Computed values

Crystal & Symmetry & System & Functional & Remark & Result \\
\hline
interstitial O in amorphous In-Ga-Zn oxide (In:Ga:Zn = 1:2:1) & - & at a site where it rests at charge 0 as a peroxide ion, with O bonded to In at 2.11 Å, In at 2.21 Å, and O bonded to Zn at 2.03 Å, Zn at 2.21 Å, In at 2.25 Å & HISS & a learned potential made the glass; not checked against measurements, and a related check on crystals missed; a single hole may be bound too weakly; one site in one model & E$_c$ − ε(0/1−) 0.29 eV; E$_c$ − ε(1−/2−) 1.96 eV; ε(0/1−) − E$_v$ 3.45 eV; ε(1−/2−) − E$_v$ 1.78 eV \\
bixbyite In$_2$O$_3$ & Ia-3 & Se$_{O}$, defect charge +4, off-center Se resembling an interstitial next to a vacancy, scattering by free carriers excluded, 1e20 defects per cm³ & HSE06 (partly with r2SCAN force constants) + T-matrix and Boltzmann transport & the same calculation in r2SCAN missed its lab check on dopants that give free carriers & mode-averaged phonon scattering rate at 0.5 THz due solely to defect-induced mass disorder 0.0044 ns⁻¹; mode-averaged phonon scattering rate at 1 THz due solely to defect-induced mass disorder 0.072 ns⁻¹; mode-averaged phonon scattering rate at 1.5 THz due solely to defect-induced mass disorder 0.39 ns⁻¹; mode-averaged phonon scattering rate at 2 THz due solely to defect-induced mass disorder 1.4 ns⁻¹; mode-averaged phonon scattering rate at 3 THz due solely to defect-induced mass disorder 6.1 ns⁻¹; mode-averaged phonon scattering rate at 4 THz due solely to defect-induced mass disorder 9.4 ns⁻¹ \\
an adatom of Au on free-standing monolayer MoSi2N4 & - & - & rev-vdW-DF2 & not checked against measurements & binding energy of the free neutral atom to the sheet (positive if bound) 0.43 eV \\
one hydrogen atom on suspended monolayer 1H-WSe$_2$ with a single top-side selenium vacancy & - & - & r2SCAN+rVV10 & r2SCAN+rVV10 missed the one such barrier measured; the highest hop lies on one face, not in the crossing & permeation barrier from above, referenced to the landing site 2.43 eV; translocation barrier from the lower-side landing site 0.29 eV; TS energy for crossing the sheet (free-atom reference) -0.18 eV; transition-state energy for crossing the sheet vs. ½ H$_2$ 2.15 eV \\